Computed values

With r²SCAN, we obtain for hexagonal Au3Pd2Sc3 [No. 189] an electron occupation of the 3d subshell per scandium atom of 1.8, a band center ε_3d − E_F of occupied Sc states of -2.58 eV, an electron occupation of the 4d subshell per palladium atom of 9.3, a band center ε_4d − E_F of occupied Pd states of -3.70 eV, an electron occupation of the 5d subshell per gold atom of 9.6 and a band center ε_5d − E_F of occupied Au states of -4.82 eV.

Calculations on rhombohedral AgBiMg [No. 160] with r²SCAN+rVV10 yield an electron occupation of the 4d subshell per silver atom of 9.9, a band center ε_4d − E_F of occupied Ag states of -5.29 eV, an electron occupation of the 6s subshell per bismuth atom of 1.9, a band center ε_6s − E_F of occupied Bi states of -10.92 eV, an electron occupation of the 6p subshell per bismuth atom of 4.0 and a band center ε_6p − E_F of occupied Bi states of -2.52 eV.

Calculations on triclinic Cl8CsGe2Sb [No. 2] with r²SCAN+rVV10 yield a VBM-referenced center of mass of the occupied Sb 5s partial DOS of -7.40 eV, an electron occupation of the 5p subshell per antimony atom of 1.9, an electron occupation of the 3p subshell per chlorine atom of 5.4 and a VBM-referenced center of mass of the occupied Cl 3p partial DOS of -2.58 eV.

Calculations on orthorhombic Cu2FeO7Sr2Y [No. 46] with r²SCAN yield a critical temperature for antiferromagnetic order of 253 K, a magnetic transition temperature from mean-field theory (MFT) of 653 K, a Curie–Weiss temperature of -631 K, a magnon energy bandwidth of 441 meV, a maximum magnon velocity of 43 km s⁻¹ and a magnon velocity (minimum) of 15 km s⁻¹.

Calculations on LaCeCu2O2Se2 [P4mm] with r²SCAN yield a depth of the other spin channel's band edge below the valence band maximum of 0.96 eV and an energy of the other spin channel's band edge above the conduction band minimum of 0.39 eV.

With r²SCAN+rVV10, we obtain for tetragonal BaGeLi2Te4 [No. 121] a conduction-band density-of-states effective mass of 0.31 mₑ, an effective density of states in the conduction band at 300 K of 4.4e+18 cm⁻³, a CB1–CB2 separation of 2.75 eV, a m_h* of 0.57 mₑ, a hole DOS mass m_dh of 0.58 mₑ and an effective density of states at the valence band edge at 300 K of 1.1e+19 cm⁻³.

Calculations on Sr4Cu2O7 [P21/c] with r²SCAN yield an elastic stiffness constant C46 of -6.0 GPa.

Calculations on hexagonal CaPdTe [No. 187] with r²SCAN yield a DOS at E_F with SOC of 0.19 per eV per atom.

Calculations on hexagonal Ho2RhSi3 [No. 194] with r²SCAN yield an absorptive part of the interband relative permittivity at 0.5 eV of 30, an absorptive part of the interband relative permittivity at 0.75 eV of 30, an absorptive part of the interband relative permittivity at 1 eV of 25, an absorptive part of the interband relative permittivity at 1.25 eV of 16, an absorptive part of the interband relative permittivity at 1.5 eV of 19 and an absorptive part of the interband relative permittivity at 2 eV of 23.

Calculations on tetragonal Pd9SnV2 [No. 123] with r²SCAN yield a (ρλ)_max (worst transport axis) of 103 ×10⁻¹⁶ Ω m².

With r²SCAN, we obtain for hexagonal Bi2NiSc6 [No. 189] an electron occupation of the 3d subshell per scandium atom of 1.9, a band center ε_3d − E_F of occupied Sc states of -1.55 eV, an electron occupation of the 3d subshell per nickel atom of 8.8, a band center ε_3d − E_F of occupied Ni states of -2.23 eV, an electron occupation of the 6s subshell per bismuth atom of 1.7 and a band center ε_6s − E_F of occupied Bi states of -11.68 eV.

With r²SCAN, we obtain for cubic TeTi3 [No. 223] a DOS at E_F with SOC of 1.19 per eV per atom.

Calculations on Co2O3 [R-3c] with r²SCAN+U yield a mean atoms-in-molecules (AIM) charge on Co of 1.52 e and a mean atoms-in-molecules (AIM) charge on O of -1.02 e.

With r²SCAN shifted to the HSE06 gap, we obtain for tetragonal LiOScSe [No. 119] a calculated absorption onset relative to the band gap of 1.48 eV, an energy at which direct absorption first reaches 10 per micrometre of 3.82 eV, a direct absorption coefficient at 589 nm of 0.00 per μm and an ideal PCE at 0.5 μm absorber thickness (direct transitions only) of 3.2 %.

With r²SCAN, we obtain for rhombohedral Ir4Sc3Sn [No. 166] a lightness in the CIE L*a*b* color space of 74, a CIELAB a* of 0.00, a CIELAB b* (+ yellow, − blue) of 9 and a metric chroma C*_ab of 9.

Calculations on triclinic C20H22N2NiO10S2 [No. 2] with r²SCAN+rVV10 yield an on-site magnetic moment m_N of 0.04 μ_B and an on-site magnetic moment m_Ni of 1.66 μ_B.